PbZn4Se5 (I-4m2)
functional: MS0
electron band mass: 0.50 m_e